First-principles data

Calculations on CsRbZn2P2 in P-3m1, No. 164 with PET-OMat-S (machine-learned potential) yield an isotropic shear modulus μ (Hill approximation) of 21.10 GPa, a Young's modulus (Voigt–Reuss–Hill average) of 52.28 GPa, an elastic constant C11 of 93.01 GPa, an elastic constant C12 of 27.01 GPa, an elastic constant C13 of 7.96 GPa and an elastic constant C33 of 49.46 GPa.
Calculations on HfPd2Ag in I4/mmm with GGA-PBEsol yield a bulk modulus B of 180 GPa.
Calculations on K2SnSTe2 in P3m1, No. 156 with GGA-PBEsol yield a minimum optical phonon frequency ω_min at the Γ point (imaginary modes negative) of 36.58 1/cm.
Calculations on Si3CSn2 in Imm2, No. 44 with mBEEF (remark: doubtful: it includes the strain energy of another functional's geometry) yield a ΔHf of 0.53 eV per atom.
Calculations on Na2Zn2GeSn in P-6m2, No. 187 with HSE yield a minimum optical phonon frequency ω_min at the Γ point (imaginary modes negative) of 30.60 1/cm.
With GGA-PBEsol, we obtain for stannite Cu2ZnSiTe4 in I-42m (-2.4% biaxial strain in the (100) plane) (remark: without LO-TO splitting) a highest Γ-point phonon frequency of 350 1/cm.
With SCAN+rVV10, we obtain for ZrSi2C3 in Imm2, No. 44 (on the lattice of TiSi2C3) a computed VBM–CBM gap of 0.45 eV.
Calculations on Pb2GeS2Se in I4/mmm, No. 139 with HSE yield a computed VBM–CBM gap of 0.83 eV.